Formula & Case & Method & Result \\
\hline
gaseous SeEtF & name: ethylfluoroselenium & ωB97M-V//ωB97X-D3(BJ) & Se(4p) character of the hole left by vertical ionisation 86 %; F(2p) character of the hole left by vertical ionisation 8 %; root-mean-square radius of the orbital emptied on vertical ionisation 1.5 Å \\
gaseous SeCl(SH) & name: chloro(sulfanyl)selenium & ωB97M-V//ωB97X-D3(BJ) & Se(4p) character of the hole left by vertical ionisation 73 %; Cl(3p) character of the hole left by vertical ionisation 20 %; root-mean-square radius of the orbital emptied on vertical ionisation 1.7 Å \\
gaseous SeF & name: selenium monofluoride & ωB97M-V//ωB97X-D3(BJ) & Se(4p) character of the hole left by vertical ionisation 91 %; F(2p) character of the hole left by vertical ionisation 9 %; root-mean-square radius of the orbital emptied on vertical ionisation 1.4 Å \\
gaseous SeBr(NH2) & name: amidobromoselenium & ωB97M-V//ωB97X-D3(BJ) & Se(4p) character of the hole left by vertical ionisation 71 %; Br(4p) character of the hole left by vertical ionisation 26 %; root-mean-square radius of the orbital emptied on vertical ionisation 1.7 Å \\
gaseous SeMe(SMe) & name: (methanethiolato)(methyl)selenium & ωB97M-V//ωB97X-D3(BJ) & Se(4p) character of the hole left by vertical ionisation 84 %; S(3p) character of the hole left by vertical ionisation 6 %; H(1s) character of the hole left by vertical ionisation 4 %; root-mean-square radius of the orbital emptied on vertical ionisation 1.7 Å \\